- cubic copper (Cu) [Fm-3m], free-standing wire, 0.99 nm across and running along [111],, 42 atoms per repeat, 300 K, current along the wire: DFT-r2SCAN (remark: not checked against measurements) ballistic conductance for a Fermi level shift of -0.2 eV 10.1 G₀, ballistic conductance for a Fermi level shift of -0.1 eV 11.0 G₀, ballistic conductance for a Fermi level shift of +0.1 eV 7.86 G₀, ballistic conductance for a Fermi level shift of +0.2 eV 10.1 G₀
- cubic cobalt aluminide (CoAl) [Pm-3m], free-standing wire, 0.64 nm across and running along [111],, 14 atoms per repeat, as Al7Co7, 300 K, current along the wire: RPBE on rescaled PBEsol geometries (remark: not checked against measurements) ballistic conductance Gb 3.20 G₀, ballistic conductance per unit cross-sectional area 0.743 ×10¹⁵ S/m², ballistic G/A as a fraction of the bulk value 1.76, conductivity relative to bulk at the same constant relaxation time 1.39, relative contribution of the majority spin channel to the total ballistic conductance 53 %
- hexagonal ruthenium (Ru) [P6_3/mmc], free-standing wire, 0.49 nm across and running along [0001],, 6 atoms per repeat, 300 K, current along the wire: RPBE on rescaled r²SCAN geometries (remark: not checked against measurements) ballistic conductance Gb 3.83 G₀, ballistic conductance per unit cross-sectional area 1.53 ×10¹⁵ S/m², ballistic G/A as a fraction of the bulk value 0.925, conductivity relative to bulk at the same constant relaxation time 0.621, relative contribution of the majority spin channel to the total ballistic conductance 39 %
- cubic nickel monoaluminide (NiAl) [Pm-3m], free-standing wire, 0.46 nm across and running along [100],, 4 atoms per repeat, as Al2Ni2, 300 K, current along the wire: DFT-r2SCAN (remark: not checked against measurements; the relaxation wasn't fully converged; magnetic here, unlike the bulk, perhaps spuriously; its moments gain little, and may vanish with more k-points) ballistic conductance for a Fermi level shift of -0.2 eV 2.87 G₀, ballistic conductance for a Fermi level shift of -0.1 eV 3.42 G₀, ballistic conductance for a Fermi level shift of +0.1 eV 4.26 G₀, ballistic conductance for a Fermi level shift of +0.2 eV 4.06 G₀
- orthorhombic rhodium silicide (RhSi) [Pnma], free-standing wire, 0.58 nm across and running along [010],, 6 atoms per repeat, as Rh3Si3, 300 K, current along the wire: RPBE on rescaled r²SCAN geometries (remark: not checked against measurements) ballistic conductance for a Fermi level shift of -0.2 eV 2.02 G₀, ballistic conductance for a Fermi level shift of -0.1 eV 2.00 G₀, ballistic conductance for a Fermi level shift of +0.1 eV 1.52 G₀, ballistic conductance for a Fermi level shift of +0.2 eV 1.86 G₀
- cubic zirconium nitride (ZrN) [Fm-3m], free-standing wire, 0.44 nm across and running along [111],, 10 atoms per repeat, as Zr5N5, 300 K, current along the wire: DFT-r2SCAN (remark: not checked against measurements; magnetic here, unlike the bulk, perhaps spuriously) ballistic conductance for a Fermi level shift of -0.2 eV 0.0050 G₀, ballistic conductance for a Fermi level shift of -0.1 eV 0.0001 G₀, ballistic conductance for a Fermi level shift of +0.1 eV 0.0001 G₀, ballistic conductance for a Fermi level shift of +0.2 eV 0.0063 G₀
- cubic aluminum (Al) [Fm-3m], free-standing wire, 1.51 nm across and running along [100],, 45 atoms per repeat, 300 K, current along the wire: DFT-r2SCAN (remark: not checked against measurements) ballistic conductance for a Fermi level shift of -0.2 eV 27.4 G₀, ballistic conductance for a Fermi level shift of -0.1 eV 27.7 G₀, ballistic conductance for a Fermi level shift of +0.1 eV 28.7 G₀, ballistic conductance for a Fermi level shift of +0.2 eV 29.6 G₀
- Co [P63/mmc], free-standing 0.58 nm diameter [0001] nanowire, 10 atoms per repeat, 300 K, current along the wire: r²SCAN on rescaled PBEsol geometries (remark: not checked against measurements; a lower magnetic state may have been missed; another spin state competes) ballistic conductance Gb 4.42 G₀, ballistic conductance per unit cross-sectional area 1.29 ×10¹⁵ S/m², ballistic G/A as a fraction of the bulk value 0.944, conductivity relative to bulk at the same constant relaxation time 1.28, relative contribution of the majority spin channel to the total ballistic conductance 57 %
- cubic titanium nitride (TiN) [Fm-3m], free-standing wire, 0.94 nm across and running along [111],, 54 atoms per repeat, as Ti27N27, 300 K, current along the wire: PBEsol on rescaled r²SCAN geometries (remark: not checked against measurements; functionals differ widely on its moments; the k-mesh may miscount a channel) ballistic conductance for a Fermi level shift of -0.2 eV 2.99 G₀, ballistic conductance for a Fermi level shift of -0.1 eV 3.37 G₀, ballistic conductance for a Fermi level shift of +0.1 eV 1.20 G₀, ballistic conductance for a Fermi level shift of +0.2 eV 2.52 G₀
- PtSi [Pnma], free-standing 0.76 nm diameter [001] nanowire, 18 atoms per repeat, as Pt9Si9, 300 K, current along the wire: DFT-r2SCAN (remark: not checked against measurements; partly reconstructed from the ideal cut) ballistic conductance for a Fermi level shift of -0.2 eV 1.90 G₀, ballistic conductance for a Fermi level shift of -0.1 eV 1.82 G₀, ballistic conductance for a Fermi level shift of +0.1 eV 2.64 G₀, ballistic conductance for a Fermi level shift of +0.2 eV 2.38 G₀
- orthorhombic nickel monosilicide (NiSi) [Pnma], free-standing wire, 0.8 nm across and running along [010],, 14 atoms per repeat, as Ni7Si7, 300 K, current along the wire: RPBE on rescaled r²SCAN geometries (remark: not checked against measurements; partly reconstructed from the ideal cut; functionals differ widely on its moments; its moments gain little, and may vanish with more k-points) ballistic conductance for a Fermi level shift of -0.2 eV 3.02 G₀, ballistic conductance for a Fermi level shift of -0.1 eV 3.18 G₀, ballistic conductance for a Fermi level shift of +0.1 eV 4.63 G₀, ballistic conductance for a Fermi level shift of +0.2 eV 3.96 G₀
- cubic molybdenum (Mo) [Im-3m], free-standing wire, 0.6 nm across and running along [111],, 5 atoms per repeat, 300 K, current along the wire: RPBE on rescaled r²SCAN geometries (remark: not checked against measurements) ballistic conductance for a Fermi level shift of -0.2 eV 6.19 G₀, ballistic conductance for a Fermi level shift of -0.1 eV 6.02 G₀, ballistic conductance for a Fermi level shift of +0.1 eV 6.00 G₀, ballistic conductance for a Fermi level shift of +0.2 eV 6.09 G₀
- hexagonal niobium disilicide (NbSi2) [P6_222], free-standing wire, 0.84 nm across and running along [2-1-10],, 18 atoms per repeat, as Nb6Si12, 300 K, current along the wire: RPBE on rescaled r²SCAN geometries (remark: not checked against measurements; partly reconstructed from the ideal cut) ballistic conductance Gb 3.60 G₀, ballistic conductance per unit cross-sectional area 0.501 ×10¹⁵ S/m², ballistic G/A as a fraction of the bulk value 1.42, conductivity relative to bulk at the same constant relaxation time 1.58
- cubic rhodium aluminide (RhAl) [Pm-3m], free-standing wire, 0.81 nm across and running along [111],, 20 atoms per repeat, as Al10Rh10, 300 K, current along the wire: PBEsol on rescaled r²SCAN geometries (remark: not checked against measurements) ballistic conductance for a Fermi level shift of -0.2 eV 3.47 G₀, ballistic conductance for a Fermi level shift of -0.1 eV 3.93 G₀, ballistic conductance for a Fermi level shift of +0.1 eV 3.88 G₀, ballistic conductance for a Fermi level shift of +0.2 eV 4.52 G₀
- Ir [Fm-3m], free-standing 0.84 nm diameter [100] nanowire, 15 atoms per repeat, 300 K, current along the wire: PBEsol + non-self-consistent spin-orbit coupling on rescaled r²SCAN geometries (remark: not checked against measurements; the relaxation wasn't fully converged; functionals differ widely on its moments) ballistic conductance for a Fermi level shift of -0.2 eV 5.99 G₀, ballistic conductance for a Fermi level shift of -0.1 eV 6.39 G₀, ballistic conductance for a Fermi level shift of +0.1 eV 4.31 G₀, ballistic conductance for a Fermi level shift of +0.2 eV 5.48 G₀
- MoP [P-6m2], free-standing 0.92 nm diameter [10-10] nanowire, 26 atoms per repeat, as Mo13P13, 300 K, current along the wire: PBEsol + non-self-consistent spin-orbit coupling on rescaled r²SCAN geometries (remark: not checked against measurements; functionals differ widely on its moments) ballistic conductance Gb 3.13 G₀, ballistic conductance per unit cross-sectional area 0.367 ×10¹⁵ S/m², ballistic G/A as a fraction of the bulk value 0.593, conductivity relative to bulk at the same constant relaxation time 0.176
- WSi2 [I4/mmm], free-standing 0.63 nm diameter [001] nanowire, 18 atoms per repeat, as W6Si12, 300 K, current along the wire: PBEsol on rescaled r²SCAN geometries (remark: not checked against measurements) ballistic conductance for a Fermi level shift of -0.2 eV 2.80 G₀, ballistic conductance for a Fermi level shift of -0.1 eV 2.66 G₀, ballistic conductance for a Fermi level shift of +0.1 eV 1.76 G₀, ballistic conductance for a Fermi level shift of +0.2 eV 1.97 G₀
- CoSi [P213], free-standing 0.55 nm diameter [110] nanowire, 14 atoms per repeat, as Co7Si7, 300 K, current along the wire: DFT-r2SCAN (remark: not checked against measurements; partly reconstructed from the ideal cut; magnetic here, unlike the bulk, perhaps spuriously; gapped, so only thermal carriers conduct and the value is very unsure) ballistic conductance Gb 0.0776 G₀, ballistic conductance per unit cross-sectional area 0.0253 ×10¹⁵ S/m², ballistic G/A as a fraction of the bulk value 0.384, conductivity relative to bulk at the same constant relaxation time 0.416
- cubic ruthenium aluminide (RuAl) [Pm-3m], free-standing wire, 0.8 nm across and running along [110],, 16 atoms per repeat, as Al8Ru8, 300 K, current along the wire: RPBE on rescaled r²SCAN geometries (remark: not checked against measurements) ballistic conductance for a Fermi level shift of -0.2 eV 5.18 G₀, ballistic conductance for a Fermi level shift of -0.1 eV 5.42 G₀, ballistic conductance for a Fermi level shift of +0.1 eV 5.81 G₀, ballistic conductance for a Fermi level shift of +0.2 eV 6.73 G₀
- IrAl [Pm-3m], free-standing 0.59 nm diameter [100] nanowire, 6 atoms per repeat, as Al3Ir3, 300 K, current along the wire: DFT-r2SCAN (remark: not checked against measurements; magnetic here, unlike the bulk, perhaps spuriously; functionals differ widely on its moments; its moments gain little, and may vanish with more k-points; a lower magnetic state may have been missed) ballistic conductance for a Fermi level shift of -0.2 eV 4.56 G₀, ballistic conductance for a Fermi level shift of -0.1 eV 4.09 G₀, ballistic conductance for a Fermi level shift of +0.1 eV 3.93 G₀, ballistic conductance for a Fermi level shift of +0.2 eV 3.38 G₀
- hexagonal osmium (Os) [P6_3/mmc], free-standing wire, 0.63 nm across and running along [2-1-10],, 6 atoms per repeat, 300 K, current along the wire: PBEsol + non-self-consistent spin-orbit coupling on rescaled r²SCAN geometries (remark: not checked against measurements) ballistic conductance Gb 6.16 G₀, ballistic conductance per unit cross-sectional area 1.56 ×10¹⁵ S/m², ballistic G/A as a fraction of the bulk value 1.39, conductivity relative to bulk at the same constant relaxation time 0.536
- cubic PtAl [P2_13], free-standing wire, 0.42 nm across and running along [111],, 8 atoms per repeat, as Al4Pt4, 300 K, current along the wire: DFT-r2SCAN (remark: not checked against measurements; partly reconstructed from the ideal cut; gapped, so only thermal carriers conduct and the value is very unsure) ballistic conductance Gb 0.0002 G₀, ballistic conductance per unit cross-sectional area 0.0001 ×10¹⁵ S/m², ballistic G/A as a fraction of the bulk value 0.0004, conductivity relative to bulk at the same constant relaxation time 0.0001
- tetragonal titanium trialuminide (Al3Ti) [I4/mmm], free-standing wire, 0.65 nm across and running along [100],, D022 structure, 8 atoms per repeat, as Al6Ti2, 300 K, current along the wire: RPBE on rescaled r²SCAN geometries (remark: not checked against measurements) ballistic conductance for a Fermi level shift of -0.2 eV 3.65 G₀, ballistic conductance for a Fermi level shift of -0.1 eV 2.86 G₀, ballistic conductance for a Fermi level shift of +0.1 eV 2.31 G₀, ballistic conductance for a Fermi level shift of +0.2 eV 2.30 G₀
- orthorhombic titanium disilicide (TiSi2) [Cmcm], free-standing wire, 0.55 nm across and running along [001],, 6 atoms per repeat, as Ti2Si4, 300 K, current along the wire: PBEsol on rescaled r²SCAN geometries (remark: not checked against measurements) ballistic conductance Gb 2.51 G₀, ballistic conductance per unit cross-sectional area 0.824 ×10¹⁵ S/m², ballistic G/A as a fraction of the bulk value 2.15, conductivity relative to bulk at the same constant relaxation time 1.92, relative contribution of the majority spin channel to the total ballistic conductance 80 %
- Al3Sc [Pm-3m], free-standing 1.73 nm diameter [100] nanowire, 56 atoms per repeat, as Al42Sc14, 300 K, current along the wire: RPBE on rescaled r²SCAN geometries (remark: not checked against measurements) ballistic conductance for a Fermi level shift of -0.2 eV 10.9 G₀, ballistic conductance for a Fermi level shift of -0.1 eV 10.5 G₀, ballistic conductance for a Fermi level shift of +0.1 eV 10.0 G₀, ballistic conductance for a Fermi level shift of +0.2 eV 11.6 G₀
- hexagonal tungsten carbide (WC) [P-6m2], free-standing wire, 0.61 nm across and running along [0001],, 8 atoms per repeat, as W4C4, 300 K, current along the wire: PBEsol on rescaled r²SCAN geometries (remark: not checked against measurements; partly reconstructed from the ideal cut; functionals differ widely on its moments) ballistic conductance for a Fermi level shift of -0.2 eV 4.22 G₀, ballistic conductance for a Fermi level shift of -0.1 eV 4.45 G₀, ballistic conductance for a Fermi level shift of +0.1 eV 4.30 G₀, ballistic conductance for a Fermi level shift of +0.2 eV 5.59 G₀
- cubic tungsten (W) [Im-3m], free-standing wire, 1.01 nm across and running along [100],, 16 atoms per repeat, 300 K, current along the wire: PBEsol on rescaled r²SCAN geometries (remark: not checked against measurements) ballistic conductance for a Fermi level shift of -0.2 eV 12.5 G₀, ballistic conductance for a Fermi level shift of -0.1 eV 15.1 G₀, ballistic conductance for a Fermi level shift of +0.1 eV 15.6 G₀, ballistic conductance for a Fermi level shift of +0.2 eV 16.7 G₀
- CoSi2 [Fm-3m], free-standing 0.62 nm diameter [110] nanowire, 9 atoms per repeat, as Co3Si6, 300 K, current along the wire: PBEsol on rescaled r²SCAN geometries (remark: not checked against measurements; functionals differ widely on its moments; the k-mesh may miscount a channel) ballistic conductance for a Fermi level shift of -0.2 eV 2.69 G₀, ballistic conductance for a Fermi level shift of -0.1 eV 3.08 G₀, ballistic conductance for a Fermi level shift of +0.1 eV 3.84 G₀, ballistic conductance for a Fermi level shift of +0.2 eV 3.38 G₀
- hexagonal vanadium disilicide (VSi2) [P6_222], free-standing wire, 0.65 nm across and running along [2-1-10],, 12 atoms per repeat, as V4Si8, 300 K, current along the wire: DFT-r2SCAN (remark: not checked against measurements; partly reconstructed from the ideal cut; magnetic here, unlike the bulk, perhaps spuriously; functionals differ widely on its moments) ballistic conductance Gb 1.11 G₀, ballistic conductance per unit cross-sectional area 0.261 ×10¹⁵ S/m², ballistic G/A as a fraction of the bulk value 0.639, conductivity relative to bulk at the same constant relaxation time 1.38, relative contribution of the majority spin channel to the total ballistic conductance 55 %
- cubic gold (Au) [Fm-3m], free-standing wire, 0.87 nm across and running along [100],, 14 atoms per repeat, 300 K, current along the wire: DFT-r2SCAN (remark: not checked against measurements; partly reconstructed from the ideal cut) ballistic conductance Gb 7.95 G₀, ballistic conductance per unit cross-sectional area 1.03 ×10¹⁵ S/m², ballistic G/A as a fraction of the bulk value 1.19, conductivity relative to bulk at the same constant relaxation time 0.995
- tetragonal molybdenum disilicide (MoSi2) [I4/mmm], free-standing wire, 0.8 nm across and running along [100],, 12 atoms per repeat, as Mo4Si8, 300 K, current along the wire: PBEsol on rescaled r²SCAN geometries (remark: not checked against measurements) ballistic conductance Gb 3.32 G₀, ballistic conductance per unit cross-sectional area 0.517 ×10¹⁵ S/m², ballistic G/A as a fraction of the bulk value 4.39, conductivity relative to bulk at the same constant relaxation time 1.72